Calculated properties

[DFT-PBEsol] CrZnZr₂ [No. 123], Ti_Cr defect, on 1 of 8 sublattice sites: density of states within about 0.4 eV of the Fermi energy = 1.104 states/eV per atom, degree of spin polarisation around EF = -7.86 %, total spin moment ms of the cell = 1.49 μB, maximum local spin moment = 0.392 μB